Computed values

formula  symmetry  system  functional  remark  result
monoclinic Ge4STe3  Pm  -  rev-vdW-DF2  -  shortest bond length from S to its first coordination sphere 2.497 angstrom; largest S–ligand distance in the first coordination shell 2.584 angstrom
CuGaSTe  R3m  -1% uniaxial strain along [0001]  PBEsol  doubtful  shortest bond length from S to its first coordination sphere 2.207 angstrom
monoclinic Pt4TaS10  C2/m  -  PBE+D3(BJ)  -  shortest bond length from S to its first coordination sphere 2.375 angstrom; largest S–ligand distance in the first coordination shell 2.484 angstrom
monoclinic SnNi2MnS6  Cm  -  rev-vdW-DF2  -  shortest bond length from S to its first coordination sphere 2.073 angstrom; largest S–ligand distance in the first coordination shell 2.566 angstrom
monoclinic Sn3VS8  P2/m  -  PBE+D3(BJ)  -  shortest bond length from S to its first coordination sphere 2.362 angstrom; largest S–ligand distance in the first coordination shell 2.598 angstrom
monoclinic SnHfS3Se  Cm  -  PBE+D3(BJ)  -  shortest bond length from S to its first coordination sphere 2.533 angstrom; largest S–ligand distance in the first coordination shell 2.667 angstrom
monoclinic MoW3S4Se4  Cm  -  PBE+D3(BJ)  -  shortest bond length from S to its first coordination sphere 2.397 angstrom; largest S–ligand distance in the first coordination shell 2.407 angstrom
monoclinic Mo4S5Se3  Cm  -  PBE+D3(BJ)  -  shortest bond length from S to its first coordination sphere 2.397 angstrom; largest S–ligand distance in the first coordination shell 2.407 angstrom
monoclinic Ge3SSeTe  Cm  -  PBE  -  shortest bond length from S to its first coordination sphere 2.486 angstrom; largest S–ligand distance in the first coordination shell 2.560 angstrom
tetragonal MnSc2S4Cl2  I4/mmm  +1.5% shear deformation between [110] and [001]  PBE  -  shortest bond length from S to its first coordination sphere 2.290 angstrom
MoSSe  Cm  -  PBE+D3(BJ)  -  shortest bond length from S to its first coordination sphere 2.392 angstrom; largest S–ligand distance in the first coordination shell 2.412 angstrom